Relaxed structures from a DFT study of these cases:
- an O vacancy with added 2 H near the interface of Al2O3 on 4H-SiC(0001)
- an O vacancy near the interface of Al2O3 on 4H-SiC(0001)

They can include metastable forms and reference structures, such as a clean host or a free molecule. Learned potentials proposed many of the starting structures, and made any amorphous part.

A periodic cell (Al50C75H6O80Si75), relaxed in r2SCAN:
286
Lattice="11.0974 0 0 -0.4268 11.0892 0 0.2194 0.2714 24.2736" pbc="T T T"
C 8.189 0.762 0.14
C 10.342 3.078 0.222
C 7.317 3.705 0.239
C 4.287 4.416 0.163
C 6.494 6.634 0.194
C 0.466 8.193 0.166
C 5.607 9.585 0.234
C 0.043 0.095 0.303
C 5.185 1.471 0.295
C 2.231 2.292 0.344
C 3.477 7.498 0.282
C 8.693 8.891 0.273
C 2.646 10.326 0.251
C 1.311 5.221 0.393
C 9.471 5.956 0.433
Si 6.498 0.227 0.798
Si 8.623 2.486 0.788
Si 5.602 3.222 0.825
Si 4.755 6.165 0.751
Si 1.738 7.001 0.844
Si 6.906 8.373 0.798
Si 0.932 9.895 0.829
Si 3.483 0.941 0.867
Si 0.471 1.827 0.873
Si 7.736 5.42 0.883
Si 9.012 10.659 0.886
Si 2.65 4.01 0.988
Si 9.939 7.68 0.966
Si 3.93 9.185 0.958
Si 10.719 4.72 1.058
C 6.473 0.265 2.736
C 8.612 2.489 2.736
C 5.605 3.23 2.746
C 4.749 6.189 2.709
C 6.919 8.396 2.731
C 3.474 1.014 2.776
C 0.5 1.779 2.784
C 2.625 3.989 2.844
C 7.738 5.439 2.785
C 1.767 6.945 2.77
C 9.9 7.676 2.836
C 3.916 9.157 2.832
C 0.904 9.898 2.763
C 9.018 10.631 2.787
C 10.728 4.715 2.894
Si 1.767 0.525 3.392
Si 9.879 1.27 3.392
Si 6.899 1.993 3.354
Si 3.913 2.734 3.403
Si 9.004 4.204 3.424
Si 6.024 4.957 3.375
Si 3.058 5.726 3.4
Si 8.176 7.169 3.398
Si 5.199 7.907 3.369
Si 2.193 8.671 3.401
Si 10.309 9.41 3.41
Si 7.315 10.125 3.381
Si 4.343 10.881 3.401
Si 0.919 3.479 3.456
Si 0.076 6.452 3.451
C 1.765 0.522 5.309
C 9.878 1.268 5.308
C 6.891 1.997 5.28
C 3.907 2.738 5.311
C 0.917 3.476 5.345
C 9.014 4.213 5.324
C 6.028 4.959 5.291
C 3.052 5.707 5.311
C 0.067 6.438 5.342
C 8.171 7.172 5.306
C 5.189 7.907 5.289
C 2.189 8.655 5.31
C 10.305 9.401 5.313
C 7.313 10.124 5.294
C 4.33 10.878 5.307
Si 6.463 0.272 5.901
Si 3.473 1.014 5.917
Si 0.487 1.749 5.937
Si 8.588 2.491 5.92
Si 5.617 3.233 5.907
Si 2.628 3.974 5.926
Si 10.726 4.708 5.943
Si 7.736 5.45 5.92
Si 4.76 6.192 5.92
Si 1.772 6.932 5.937
Si 9.876 7.675 5.925
Si 6.889 8.4 5.915
Si 3.904 9.144 5.907
Si 0.914 9.885 5.926
Si 9.02 10.626 5.911
C 6.456 0.265 7.803
C 3.471 1.012 7.822
C 0.485 1.746 7.847
C 8.58 2.491 7.827
C 5.618 3.238 7.817
C 2.622 3.966 7.829
C 10.721 4.703 7.845
C 7.743 5.453 7.821
C 4.758 6.19 7.824
C 1.766 6.918 7.835
C 9.872 7.675 7.817
C 6.885 8.397 7.817
C 3.896 9.141 7.819
C 0.915 9.872 7.828
C 9.019 10.624 7.811
Si 8.158 0.758 8.414
Si 5.185 1.508 8.413
Si 4.328 4.466 8.434
Si 3.471 7.414 8.449
Si 8.587 8.9 8.442
Si 5.606 9.623 8.431
Si 2.616 10.377 8.445
Si 10.731 11.097 8.443
Si 2.2 2.242 8.454
Si 10.284 2.973 8.457
Si 7.32 3.745 8.458
Si 1.339 5.192 8.454
Si 9.445 5.959 8.452
Si 6.467 6.673 8.462
Si 0.479 8.144 8.454
C 8.141 0.75 10.315
C 5.188 1.52 10.314
C 4.317 4.461 10.335
C 9.458 5.978 10.336
C 8.575 8.909 10.335
C 5.594 9.611 10.345
C 10.731 11.079 10.346
C 2.207 2.238 10.397
C 10.256 2.958 10.375
C 7.317 3.766 10.403
C 1.335 5.172 10.365
C 6.472 6.666 10.369
C 3.459 7.407 10.359
C 0.481 8.127 10.364
C 2.615 10.381 10.366
Si 6.437 0.248 10.871
Si 0.471 1.725 10.916
Si 8.522 2.459 10.933
Si 5.601 3.256 10.909
Si 3.889 9.124 10.936
Si 9 10.622 10.917
Si 3.506 1.01 10.951
Si 2.622 3.974 10.959
Si 10.703 4.715 10.952
Si 4.76 6.186 10.956
Si 1.753 6.886 10.969
Si 9.854 7.701 10.993
Si 6.88 8.387 11.001
Si 0.911 9.837 10.968
Si 7.8 5.511 11.053
H 6.318 0.236 12.42
H 0.467 1.671 12.401
O 10.643 4.732 12.543
H 4.713 6.15 12.45
O 3.744 1.053 12.649
O 8.283 2.285 12.614
O 5.533 3.229 12.591
O 2.748 3.995 12.647
O 1.815 6.834 12.644
O 6.897 8.284 12.608
O 3.829 9.212 12.585
O 0.89 9.632 12.619
O 9.019 10.755 12.567
O 8.054 5.655 12.705
O 9.714 7.914 12.655
Al 4.033 10.685 13.521
Al 9.651 1.143 13.637
Al 3.891 2.882 13.643
Al 8.09 7.49 13.625
Al 9.387 4.372 13.699
Al 1.86 8.403 13.736
Al 6.809 2.709 13.758
Al 10.134 9.45 13.753
Al 2.55 5.46 13.93
O 10.283 2.746 14.122
O 10.547 11.202 14.336
O 7.781 3.879 14.622
O 2.652 10.137 14.577
O 2.117 1.832 14.727
O 5.197 2.042 14.652
O 2.847 7.122 14.739
O 8.645 8.969 14.675
O 3.904 4.412 14.757
O 0.38 8.683 14.813
O 8.154 1.104 14.885
O 1.242 4.646 14.943
Al 1.139 11.184 14.858
Al 0.712 2.915 15.018
O 5.166 10.457 14.989
O 9.758 5.418 15.087
O 7.535 6.88 15.268
H 8.476 1.732 15.573
Al 7.817 5.223 15.827
Al 6.602 11.142 15.855
Al 0.144 5.607 15.991
Al 3.857 9.631 16.079
Al 4.7 1.496 16.282
Al 8.091 8.415 16.322
Al 4.419 4.462 16.458
Al 2.897 7.236 16.511
O 11.048 2.457 16.591
O 0.64 10.749 16.55
O 6.219 4.379 16.704
O 1.045 6.928 16.709
Al 0.378 8.644 16.665
O 4.577 8.088 16.791
O 2.336 8.946 16.824
O 6.347 1.379 16.869
O 3.48 11.167 16.919
O 7.337 10.038 16.95
O 4.031 2.85 17.195
O 9.698 8.489 17.171
O 8.787 5.134 17.336
O 3.269 5.611 17.259
Al 0.293 0.998 17.509
O 0.271 4.779 17.592
O 8.544 2.553 17.695
Al 6.856 2.933 17.677
Al 9.955 3.651 17.674
O 7.203 7.531 17.815
Al 1.956 10.502 17.853
O 1.891 1.149 18.314
Al 1.81 5.322 18.357
Al 8.538 6.514 18.438
Al 5.403 7.841 18.415
O 10.161 0.253 18.478
O 0.629 9.068 18.565
Al 3.228 2.229 18.679
Al 7.157 10.34 18.766
Al 9.986 9.001 19.034
O 5.57 9.62 18.993
O 2.26 3.696 19.116
O 10.389 2.874 19.243
O 6.241 3.409 19.323
Al 9.207 1.462 19.401
O 9.797 7.226 19.436
O 2.647 10.076 19.388
O 7.432 0.905 19.483
O 4.575 1.196 19.521
O 5.494 6.275 19.489
O 3.764 7.92 19.576
O 1.623 6.516 19.651
Al 1.994 8.382 19.724
O 8.341 9.428 19.669
O 8.2 5.424 19.797
Al 4.244 10.456 19.847
Al 0.797 3.198 20.036
Al 6.554 5.017 20.009
Al 5.932 2.055 20.467
Al 4.408 6.901 20.836
O 1.281 1.813 20.914
Al 9.4 6.251 20.962
O 9.663 1.019 21.13
O 0.585 4.478 21.148
O 10.455 9.629 21.057
Al 0.332 0.314 21.534
O 4.36 2.703 21.485
Al 1.463 6.086 21.462
O 1.756 8.416 21.543
Al 8.575 9.213 21.478
O 3.387 5.619 21.583
O 4.346 10.29 21.613
O 8.228 7.408 21.668
O 5.668 7.823 21.733
O 7.219 2.284 21.8
O 6.468 5.072 21.815
O 10.883 6.835 21.807
Al 2.804 1.622 21.852
O 1.805 11.046 21.943
O 7.204 10.299 21.982
O 9.219 4.669 22.07
Al 8.348 0.863 22.377
Al 6.833 6.767 22.518
Al 0.055 8.487 22.45
Al 7.666 3.896 22.564
Al 3.895 4.16 22.581
Al 5.635 9.486 22.551
Al 2.795 9.716 22.596
Al 10.857 4.289 22.744
O 2.604 2.833 23.144
O 9.377 9.111 23.138
O 11.058 0.533 23.193
O 1.263 5.31 23.23
O 3.712 8.233 23.165
H 5.396 1.73 23.472
H 9.739 6.286 23.62

A periodic cell (Al50C75H6O80Si75, charge +1, net moment 1 μB), relaxed in r2SCAN:
286
Lattice="11.0974 0 0 -0.4268 11.0892 0 0.2194 0.2714 24.2736" pbc="T T T"
C 8.172 0.773 0.121
C 10.322 3.046 0.197
C 7.312 3.727 0.2
C 4.276 4.421 0.167
C 6.475 6.637 0.221
C 0.424 8.177 0.204
C 5.576 9.61 0.178
C 0.048 0.066 0.28
C 5.172 1.497 0.305
C 1.28 5.202 0.342
C 3.417 7.5 0.261
C 8.669 8.887 0.257
C 2.571 10.462 0.266
C 2.21 2.316 0.361
C 9.45 5.952 0.411
Si 6.482 0.242 0.802
Si 8.604 2.496 0.78
Si 5.609 3.25 0.831
Si 4.737 6.166 0.762
Si 6.881 8.375 0.791
Si 0.459 1.817 0.877
Si 7.724 5.425 0.894
Si 1.697 6.984 0.855
Si 3.92 9.185 0.901
Si 0.87 9.857 0.883
Si 8.988 10.651 0.858
Si 3.493 1.051 0.976
Si 2.641 4.031 0.993
Si 10.696 4.705 1.027
Si 9.904 7.664 0.985
C 6.465 0.28 2.718
C 8.597 2.505 2.712
C 5.599 3.253 2.737
C 4.729 6.21 2.698
C 6.9 8.422 2.708
C 9.019 10.648 2.749
C 3.47 1.04 2.816
C 0.49 1.784 2.767
C 2.614 4.008 2.835
C 7.727 5.456 2.778
C 1.746 6.945 2.762
C 9.875 7.684 2.834
C 3.884 9.187 2.77
C 0.91 9.905 2.765
C 10.715 4.72 2.86
Si 1.755 0.539 3.411
Si 9.867 1.286 3.383
Si 6.891 2.011 3.357
Si 3.913 2.771 3.426
Si 0.907 3.493 3.45
Si 8.995 4.219 3.418
Si 6.017 4.978 3.381
Si 3.045 5.74 3.412
Si 0.056 6.454 3.45
Si 8.155 7.185 3.405
Si 5.184 7.929 3.358
Si 2.185 8.669 3.406
Si 10.296 9.417 3.41
Si 7.312 10.143 3.374
Si 4.343 10.892 3.409
C 1.76 0.541 5.296
C 9.872 1.289 5.278
C 6.883 2.018 5.263
C 3.903 2.764 5.305
C 0.912 3.498 5.322
C 9.008 4.239 5.299
C 6.021 4.985 5.276
C 3.045 5.729 5.301
C 0.057 6.458 5.323
C 8.156 7.202 5.295
C 5.177 7.936 5.266
C 2.191 8.672 5.296
C 10.303 9.422 5.29
C 7.31 10.148 5.27
C 4.327 10.892 5.292
Si 6.46 0.292 5.907
Si 3.469 1.036 5.92
Si 0.481 1.773 5.928
Si 8.585 2.519 5.906
Si 5.614 3.259 5.911
Si 2.621 3.999 5.931
Si 10.72 4.731 5.937
Si 7.729 5.478 5.918
Si 4.752 6.218 5.921
Si 1.763 6.952 5.939
Si 9.867 7.699 5.923
Si 6.876 8.433 5.921
Si 3.9 9.167 5.923
Si 0.91 9.905 5.925
Si 9.018 10.65 5.9
C 6.457 0.291 7.793
C 3.472 1.038 7.799
C 0.489 1.773 7.808
C 8.587 2.528 7.782
C 5.62 3.266 7.795
C 2.625 3.995 7.812
C 10.725 4.734 7.815
C 7.742 5.487 7.797
C 4.756 6.218 7.806
C 1.763 6.944 7.818
C 9.87 7.704 7.798
C 6.871 8.437 7.813
C 3.895 9.169 7.82
C 0.915 9.898 7.806
C 9.023 10.649 7.773
Si 8.174 0.797 8.386
Si 5.185 1.54 8.411
Si 2.2 2.272 8.442
Si 10.293 3.003 8.43
Si 7.324 3.776 8.442
Si 4.334 4.492 8.435
Si 9.446 5.986 8.441
Si 3.468 7.438 8.449
Si 8.582 8.933 8.435
Si 2.611 10.409 8.448
Si 10.731 11.131 8.423
Si 1.338 5.217 8.45
Si 6.465 6.706 8.458
Si 0.479 8.174 8.451
Si 5.595 9.663 8.477
C 8.184 0.808 10.238
C 5.188 1.558 10.285
C 10.287 2.995 10.312
C 4.337 4.485 10.329
C 1.34 5.193 10.346
C 9.464 6.005 10.311
C 6.471 6.705 10.345
C 3.452 7.421 10.337
C 0.486 8.161 10.345
C 8.572 8.946 10.312
C 10.734 11.121 10.302
C 2.212 2.274 10.351
C 7.335 3.802 10.352
C 5.569 9.67 10.426
C 2.6 10.422 10.351
Si 6.496 0.35 10.884
Si 3.505 1.057 10.942
Si 0.484 1.762 10.902
Si 8.571 2.514 10.89
Si 5.639 3.275 10.908
Si 2.636 3.995 10.949
Si 10.706 4.731 10.937
Si 4.768 6.214 10.947
Si 9.006 10.671 10.883
Si 7.8 5.541 11.034
Si 1.744 6.899 10.965
Si 9.857 7.727 10.966
Si 6.877 8.425 11.013
Si 3.821 9.133 10.968
Si 0.888 9.885 10.958
H 6.678 0.656 12.308
H 0.508 1.712 12.378
H 4.729 6.193 12.437
O 10.622 4.693 12.521
O 9.041 10.775 12.518
O 3.659 1.12 12.624
O 8.428 2.467 12.55
O 5.635 3.212 12.578
O 2.788 4.004 12.629
O 1.768 6.812 12.628
O 9.739 7.911 12.618
O 6.918 8.267 12.604
O 3.419 9.103 12.592
O 0.798 9.705 12.604
O 8.036 5.685 12.669
H 5.38 10.494 13.221
Al 3.876 10.671 13.463
Al 4.073 2.969 13.578
Al 8.126 7.442 13.578
Al 9.52 1.103 13.727
Al 9.372 4.203 13.657
Al 1.927 8.417 13.664
Al 10.131 9.487 13.675
Al 6.918 2.493 13.823
Al 2.514 5.419 13.941
O 10.291 2.673 14.129
O 10.404 11.16 14.429
O 7.891 1.048 14.562
O 5.217 2.065 14.65
O 7.768 3.845 14.616
O 8.691 8.934 14.62
O 3.938 4.448 14.716
O 2.804 7.089 14.736
O 2.673 10.162 14.709
O 0.445 8.832 14.797
O 1.965 1.66 14.895
Al 1.001 11.049 14.944
O 1.246 4.551 14.977
O 9.767 5.328 15.035
Al 0.666 2.809 15.065
O 7.596 6.865 15.245
O 5.066 10.693 15.592
Al 7.945 5.203 15.755
Al 7.147 0.183 15.876
Al 0.129 5.514 16
Al 4.824 1.311 16.223
Al 8.131 8.427 16.229
Al 3.755 9.715 16.265
Al 4.452 4.411 16.408
Al 2.811 7.195 16.498
O 10.884 2.42 16.636
O 0.946 6.927 16.632
Al 0.331 8.636 16.624
O 0.49 10.702 16.682
O 6.248 4.471 16.773
O 4.474 8.05 16.866
O 2.256 8.926 16.933
O 7.43 10.068 16.931
O 6.463 1.492 16.958
O 4.096 2.776 17.07
O 3.715 0.197 17.181
O 3.253 5.555 17.248
O 9.677 8.448 17.184
O 8.921 5.125 17.316
Al 0.128 0.99 17.6
Al 6.845 3.046 17.726
O 0.366 4.713 17.651
O 7.271 7.48 17.715
Al 10.034 3.615 17.788
Al 1.783 10.472 17.971
O 8.513 2.721 18.177
Al 5.611 7.808 18.212
Al 3.292 2.008 18.438
Al 1.922 5.13 18.413
Al 8.648 6.536 18.357
O 1.707 1.149 18.48
O 9.563 11.24 18.574
O 0.543 9.101 18.673
Al 7.134 10.346 18.711
O 5.529 9.527 18.875
Al 9.866 9.087 19.016
O 2.443 3.515 19.142
O 10.637 2.607 19.235
Al 9.118 1.513 19.444
O 6.141 3.494 19.38
O 9.826 7.26 19.448
O 2.647 10.035 19.428
O 4.594 1.195 19.494
O 5.357 6.481 19.517
O 7.357 0.834 19.605
O 8.151 9.283 19.644
O 1.706 6.421 19.672
Al 4.284 10.489 19.68
O 8.129 5.538 19.753
Al 1.767 8.398 19.843
Al 6.472 5.142 19.943
Al 1.085 2.755 20.026
Al 5.918 2.054 20.443
O 3.385 8.134 20.59
Al 9.432 6.273 20.92
O 10.19 9.705 20.96
O 1.525 1.334 21.073
O 0.739 4.113 21.149
Al 4.425 6.893 21.05
O 9.622 1.181 21.232
Al 1.515 5.77 21.396
Al 8.506 9.174 21.425
O 4.506 10.33 21.448
Al 11.153 0.263 21.49
O 1.356 9.045 21.537
O 4.442 2.552 21.624
O 3.432 5.468 21.598
O 11.029 6.803 21.737
O 8.293 7.38 21.736
O 7.204 2.341 21.801
O 6.455 5.149 21.785
O 5.727 7.878 21.857
O 9.271 4.656 21.989
Al 3.019 9.326 22.018
O 7.27 10.354 21.99
Al 3.009 1.436 22.106
Al 8.249 0.942 22.378
Al 7.668 3.953 22.502
Al -0.014 8.484 22.524
Al 5.747 9.595 22.483
Al 3.948 4.058 22.601
Al 6.88 6.78 22.567
Al 10.871 4.134 22.677
O 2.739 10.95 23.037
O 3.52 8.044 23.119
O 9.367 9.131 23.126
O 0.376 0.327 23.152
O 2.61 2.804 23.174
O 1.239 5.215 23.2
H 5.367 1.761 23.485
H 9.723 6.264 23.597

A periodic cell (Al50C75H6O80Si75), relaxed in r2SCAN:
286
Lattice="11.0974 0 0 -0.4268 11.0892 0 0.2194 0.2714 24.2736" pbc="T T T"
C 8.166 0.776 0.117
C 10.317 3.056 0.209
C 7.305 3.727 0.203
C 4.271 4.418 0.168
C 6.474 6.636 0.216
C 0.428 8.184 0.208
C 8.669 8.893 0.25
C 5.575 9.608 0.172
C 0.046 0.068 0.291
C 5.164 1.495 0.309
C 3.418 7.493 0.269
C 2.577 10.455 0.28
C 2.203 2.314 0.372
C 1.282 5.212 0.366
C 9.449 5.958 0.419
Si 6.474 0.244 0.799
Si 8.596 2.5 0.783
Si 5.599 3.249 0.834
Si 4.729 6.169 0.758
Si 6.881 8.38 0.782
Si 0.448 1.818 0.879
Si 7.72 5.429 0.895
Si 1.694 6.992 0.861
Si 3.913 9.186 0.895
Si 0.863 9.876 0.881
Si 8.989 10.662 0.85
Si 3.482 1.051 0.978
Si 2.628 4.033 0.996
Si 10.695 4.717 1.04
Si 9.903 7.677 0.983
C 6.461 0.275 2.72
C 8.592 2.5 2.718
C 5.595 3.247 2.743
C 4.728 6.205 2.699
C 6.898 8.418 2.706
C 3.465 1.037 2.822
C 0.483 1.782 2.774
C 2.611 4.003 2.842
C 7.724 5.45 2.781
C 1.743 6.945 2.769
C 9.873 7.686 2.837
C 3.882 9.183 2.77
C 0.906 9.904 2.773
C 9.014 10.646 2.75
C 10.71 4.719 2.873
Si 1.749 0.537 3.415
Si 9.861 1.282 3.39
Si 6.885 2.006 3.361
Si 3.907 2.768 3.43
Si 8.989 4.213 3.425
Si 6.011 4.974 3.382
Si 3.04 5.738 3.41
Si 8.152 7.183 3.401
Si 5.178 7.927 3.353
Si 2.179 8.67 3.407
Si 10.291 9.421 3.415
Si 7.308 10.141 3.374
Si 4.337 10.889 3.41
Si 0.903 3.49 3.454
Si 0.053 6.456 3.454
C 1.756 0.536 5.305
C 9.866 1.28 5.292
C 6.878 2.007 5.273
C 3.899 2.756 5.313
C 0.908 3.489 5.33
C 9.002 4.223 5.312
C 6.016 4.974 5.282
C 3.041 5.721 5.303
C 0.053 6.451 5.33
C 8.153 7.19 5.293
C 5.173 7.929 5.266
C 2.184 8.668 5.301
C 10.294 9.42 5.303
C 7.305 10.142 5.277
C 4.323 10.886 5.299
Si 6.456 0.283 5.919
Si 3.468 1.028 5.929
Si 0.476 1.763 5.936
Si 8.576 2.499 5.927
Si 5.61 3.247 5.918
Si 2.618 3.99 5.933
Si 10.716 4.721 5.94
Si 7.725 5.466 5.917
Si 4.749 6.21 5.92
Si 1.761 6.945 5.939
Si 9.862 7.691 5.924
Si 6.874 8.421 5.918
Si 3.896 9.16 5.923
Si 0.906 9.9 5.931
Si 9.006 10.646 5.921
C 6.445 0.276 7.807
C 3.468 1.029 7.815
C 0.481 1.761 7.822
C 8.573 2.498 7.817
C 5.615 3.249 7.807
C 2.619 3.985 7.818
C 10.72 4.718 7.821
C 7.739 5.471 7.797
C 4.751 6.208 7.81
C 1.762 6.935 7.821
C 9.866 7.693 7.8
C 6.873 8.42 7.807
C 3.89 9.16 7.821
C 0.909 9.893 7.817
C 9.002 10.646 7.808
Si 5.185 1.517 8.444
Si 2.194 2.26 8.45
Si 10.283 2.986 8.44
Si 7.318 3.761 8.446
Si 4.331 4.479 8.435
Si 1.335 5.209 8.45
Si 9.443 5.971 8.435
Si 0.478 8.163 8.444
Si 8.578 8.919 8.438
Si 10.718 11.118 8.438
Si 8.129 0.77 8.463
Si 6.464 6.69 8.451
Si 3.468 7.433 8.452
Si 5.599 9.646 8.476
Si 2.613 10.399 8.457
C 5.176 1.538 10.318
C 10.27 2.978 10.324
C 4.332 4.473 10.329
C 9.466 5.988 10.305
C 6.475 6.673 10.341
C 0.49 8.152 10.337
C 8.575 8.925 10.316
C 10.72 11.106 10.324
C 8.102 0.766 10.364
C 2.194 2.27 10.368
C 7.33 3.783 10.355
C 1.338 5.193 10.351
C 3.454 7.42 10.352
C 5.582 9.614 10.38
C 2.612 10.413 10.371
Si 0.469 1.751 10.908
Si 8.548 2.489 10.902
Si 5.633 3.256 10.902
Si 2.63 3.995 10.945
Si 10.707 4.72 10.933
Si 4.768 6.201 10.943
Si 9.865 7.711 10.947
Si 0.899 9.872 10.945
Si 8.982 10.649 10.917
Si 3.494 1.066 10.96
Si 7.804 5.515 11.021
Si 1.751 6.904 10.962
Si 6.883 8.389 10.993
Si 3.874 9.136 10.958
Si 6.359 0.251 11.152
H 0.489 1.701 12.386
H 4.736 6.178 12.435
O 10.65 4.702 12.521
O 8.437 2.489 12.567
O 5.649 3.238 12.579
O 2.79 4.033 12.63
O 1.823 6.861 12.631
O 9.776 7.884 12.6
O 6.961 8.206 12.589
O 3.7 9.206 12.624
O 0.857 9.677 12.594
O 9.053 10.739 12.559
O 3.653 1.173 12.657
O 8.072 5.648 12.663
Al 4.104 10.806 13.437
Al 4.075 3.008 13.559
Al 9.384 4.224 13.644
Al 8.186 7.381 13.556
Al 9.562 1.124 13.725
Al 1.982 8.484 13.679
Al 10.198 9.458 13.666
Al 6.941 2.537 13.814
Al 2.533 5.464 13.922
H 6.627 10.069 13.978
O 10.325 2.698 14.129
H 7.288 9.822 14.232
O 10.46 11.165 14.401
O 7.945 1.147 14.589
O 7.786 3.874 14.617
O 8.8 8.842 14.627
O 2.665 10.163 14.593
O 5.218 2.127 14.652
O 3.945 4.48 14.718
O 2.85 7.125 14.731
O 0.469 8.793 14.788
O 2.017 1.704 14.907
Al 1.057 11.093 14.905
O 1.267 4.589 14.97
O 9.777 5.36 15.027
Al 0.702 2.843 15.058
O 7.58 6.853 15.232
O 4.992 10.7 15.164
Al 6.682 11.21 15.709
Al 7.95 5.204 15.764
Al 0.14 5.536 15.99
Al 3.754 9.687 16.099
Al 4.767 1.366 16.188
Al 8.146 8.386 16.22
Al 4.457 4.422 16.407
Al 2.835 7.202 16.489
O 10.929 2.426 16.623
O 0.974 6.926 16.649
Al 0.351 8.644 16.613
O 0.544 10.71 16.638
O 6.25 4.419 16.767
O 4.52 8.075 16.802
O 7.337 10.021 16.838
O 6.415 1.387 16.89
O 2.285 8.924 16.869
O 4.074 2.789 17.093
O 3.405 11.191 17.059
O 9.686 8.466 17.175
O 8.928 5.121 17.313
O 3.269 5.573 17.261
Al 0.191 0.992 17.575
O 0.362 4.722 17.637
Al 6.834 2.957 17.693
O 7.281 7.459 17.707
Al 10.039 3.605 17.759
Al 1.868 10.477 17.895
O 8.52 2.683 18.108
Al 5.618 7.811 18.191
O 1.802 1.141 18.401
Al 1.899 5.182 18.41
Al 8.654 6.523 18.367
Al 3.291 2.11 18.521
O 9.601 11.244 18.522
O 0.566 9.101 18.63
Al 7.12 10.345 18.646
O 5.535 9.516 18.863
Al 9.885 9.105 18.998
O 10.643 2.61 19.213
O 2.406 3.565 19.177
Al 9.129 1.491 19.404
O 6.145 3.476 19.355
O 9.826 7.268 19.443
O 2.675 10.028 19.373
O 7.36 0.834 19.541
O 4.597 1.203 19.467
O 5.354 6.482 19.501
O 8.157 9.309 19.595
O 1.692 6.447 19.678
Al 4.299 10.488 19.668
O 8.134 5.528 19.752
Al 1.769 8.428 19.836
Al 6.471 5.134 19.928
Al 1.041 2.822 20.076
Al 5.907 2.063 20.449
O 3.377 8.143 20.593
Al 9.431 6.289 20.927
O 10.186 9.728 20.918
O 1.515 1.363 21.042
Al 4.42 6.901 21.052
O 9.612 1.185 21.2
O 0.692 4.165 21.164
Al 1.506 5.804 21.419
Al 8.507 9.19 21.395
O 4.511 10.335 21.432
Al 11.146 0.275 21.487
O 1.352 9.083 21.523
O 4.421 2.557 21.604
O 3.423 5.472 21.591
O 11.023 6.835 21.738
O 8.277 7.4 21.709
O 7.199 2.343 21.785
O 6.448 5.153 21.769
O 5.724 7.885 21.848
O 9.255 4.683 22.002
Al 3.018 9.335 22.034
O 7.268 10.366 21.963
Al 2.984 1.438 22.119
Al 8.255 0.949 22.378
Al 7.656 3.959 22.509
Al -0.003 8.505 22.543
Al 5.751 9.604 22.48
Al 3.932 4.063 22.61
Al 6.877 6.788 22.562
Al 10.852 4.177 22.714
O 2.748 10.956 23.029
O 0.379 0.342 23.14
O 3.509 8.035 23.114
O 9.371 9.142 23.105
O 2.599 2.811 23.172
O 1.232 5.237 23.208
H 5.358 1.757 23.488
H 9.722 6.274 23.605
